{"compound": "Si₅C₃", "space_group": "P-43m", "system": "(001) biaxial strain, ε = +3%", "method": "non-SCC DFTB (tight binding)", "atomic volume [Å3/atom]": 15.7}
{"compound": "hafnium tungsten silicide HfWSi₂", "space_group": "Pmmm", "system": "at 3 GPa", "method": "r²SCAN+rVV10", "calculated band gap [eV]": 0.00}
{"compound": "GaAl2N3", "space_group": "Cm", "system": "Cm order with 50% unlike pairs", "method": "PET-OMAD-S (machine-learned potential)", "total energy with respect to the Cm configuration with 39% unlike-atom pairs [meV per atom]": -1.630}
{"compound": "hafnium zirconium selenide HfZr₃Se₈", "space_group": "P-3m1", "system": "+1.6% (0001) biaxial strain, out-of-plane dimension fixed", "method": "HSE06+D3(BJ)-ATM", "remark": "doubtful: the step to a band edge, which was taken from another method's bands, may not hold here", "calculated direct band gap [eV]": 0.932}